DFT results

| formula | case | method | remark | ΔE$_r$ (each adsorbed species calculated separately) [eV] |
|---|---|---|---|---|
| surface dissociation of OH* to H* + O* on Mo(110) precovered by oxygen (8.0 atoms nm⁻²) | simulation cell of 1.12 nm² in the surface plane | r²SCAN+rVV10//rev-vdW-DF2 | not checked against measurements | -0.65 |
| reaction Ru(dmbd)* + O* → Ru* + CH3C(CH2)C(CH2)(CH3)O* on Ru(10-11) | dmbd: 2,3-dimethylbutadiene | RPBE//rev-vdW-DF2 | this method puts whole depositions too far uphill | 1.10 |